WSn2 [I4/mcm] | PET-OMAD-S (machine-learned potential) | compression modulus 131 GPa
RbCa<sub>2</sub>Cl<sub>5</sub> [Immm] | PBEsol | compression modulus 28 GPa
CaTaO<sub>3</sub> [R3c] | MACE-MPA-0 (machine-learned potential) | compression modulus 174 GPa
La5YAu4Hg2 [I4mm] | PBEsol | compression modulus 71 GPa